PBEsol gives Cs2LuAgBr6 (Fm-3m) an average electronic part of the relative permittivity of 3.819, a n_avg (long-wavelength limit, mean over directions) of 1.954 and a birefringence n∥ − n⊥ relative to the optic axis of 0.000. HSE06 gives CdSn3O4 (Pmm2) (on the lattice of MgSn3O4) a theoretical bandgap energy of 0.00 eV. r2SCAN+rVV10 gives CaZnBr2 (R-3m) a theoretical bandgap energy of 2.36 eV. PET-OMat-S (machine-learned potential) gives CdTaN2 (P4/mmm) a min. optical phonon freq. at Γ (imag. as negative) of -319.1 cm^-1. GW (G0W0@r2SCAN) predicts that InGa3NP2As (Pmm2) (+3% biaxial strain in the (001) plane) has a theoretical bandgap energy of 0.73 eV. HSEsol gives TaNbCu3Al3 (P4mm) a K0 of 150 GPa. PBEsol predicts that YCuS2 (P3m1) has a K0 of 84 GPa. PBEsol predicts that BeCd3Te4 (Amm2) (remark: doubtful) has an average electronic part of the relative permittivity of 8.598 and a n_avg (long-wavelength limit, mean over directions) of 2.932. LDA predicts that MgRhCu2 (P4/mmm) (remark: without LO-TO splitting) has a highest Γ-point phonon frequency of 354 cm^-1. PBEsol predicts that InGa2P2As (I-4m2) has a harmonic mean of the directional hole effective masses of 0.127 m0, a Voigt–Reuss–Hill shear modulus of 41.45 GPa, an isotropic Young's modulus in the Voigt–Reuss–Hill (VRH) scheme of 104.6 GPa, an elastic stiffness constant C11 of 135.9 GPa and an elastic stiffness constant C12 of 28.29 GPa. HSE06 gives Sc2PbTiO6 (R3) a theoretical bandgap energy of 3.83 eV. r2SCAN predicts that LiZn2GaO4 (I-42m) has a theoretical bandgap energy of 2.33 eV. LDA predicts that VNi (P2/m) has an atomic volume of 11.1 Å^3/atom. PBEsol predicts that W2PtPd3 (Pmm2) (on the lattice of Nb2PtPd3) has an intrinsic resistivity at 300 K of 23.3 micro-ohm cm. PET-OMat-S (machine-learned potential) predicts that NbV3Se10 (P1) has an atomic volume of 22.3 Å^3/atom. PBEsol gives K2NaAgF6 (Fm-3m) (remark: doubtful: a missing or small moment may come from starting with too little spin, or none) an electronic density of states near the Fermi level (within about 0.2 eV) of 0.895 states/eV per atom.